compound & symmetry & system & method & result \\
\hline
Cu$_{2}$O & Pn$\bar{3}$m & - & rigid-ion Morse (force field) & lowest optical phonon frequency at Γ (imaginary shown as negative) -32.34 cm-1 \\
MnP-type NiSi & - & +1.6% biaxial strain in the (001) plane, other dimensions held & DFT (PBEsol) & average nearest-neighbor distance ⟨d$_{NN}$⟩ 2.285 angstrom; d$_{min}$(Si–first shell) 2.285 angstrom; longest Si bond length in the first coordination shell 2.717 angstrom \\